YNiO3 [Pnma] / LDA / net magnetization: 0.13 μB/atom
Mn-Fe-Co compound Mn2Fe5Co [I4mm], (100) surface plane, 9.8 Å film / HSE06 / net magnetization: 2.93 μB/atom
NbFe2In [Fm-3m], (110) surface, 6.4 Å film / GGA-PBEsol / net magnetization: 0.57 μB/atom
Cr-Pd-Ag compound CrPd2Ag [P4/mmm] / GGA-PBEsol / net magnetization: 0.85 μB/atom
FeCoPdNi [P4mm], (110) surface, 3.6 Å film / HSE06 / net magnetization: 1.66 μB/atom
Ca-Co-In compound CaCo4In6 [I-42m], (001) surface plane, 9.5 Å film / vdW-DF-C09 / net magnetization: 0.35 μB/atom
strontium tin ruthenium oxide (Sr2SnRuO6) [C2/m] / LDA / net magnetization: 0.20 μB/atom
Ir8Co [I4/mmm], (100) surface, 4.0 Å film / r²SCAN / net magnetization: 0.29 μB/atom
lithium iron tin oxide (LiFeSn2O6) [C2/c], (001) surface plane, 11.0 Å film / TASK (remark: not the ground state) / net magnetization: 0.50 μB/atom
Mn-Fe-Al compound Mn2Fe3Al4 [P-3m1] / LDA / net magnetization: 0.63 μB/atom
yttrium manganese palladium silicide (YMnPdSi2), slab cut parallel to the (100) plane, about 8 Å thick, with Re for the outermost Mn / r²SCAN / net magnetization: 0.33 μB/atom
lithium uranium oxide (Li3UO4) [I4/mmm], (100) surface plane, 4.4 Å film / r²SCAN / net magnetization: 0.12 μB/atom
double perovskite Ca2FeOsO6 [P21/c] / HSE06 (remark: doubtful: the run may have ended in a false, metastable or unconverged electronic or spin state) / net magnetization: 0.80 μB/atom
Ta4Cr [I4/m], (100) surface, 3.6 Å film / GGA-PBEsol / net magnetization: 0.65 μB/atom
EuPdP [P63/mmc], (11-20) surface, 4.1 Å film / GGA-PBEsol / net magnetization: 2.13 μB/atom
hafnium chromium nitride (Hf2CrN3) [I4/mmm], (001) surface plane, 6.6 Å film / MS-B86bl / net magnetization: 0.46 μB/atom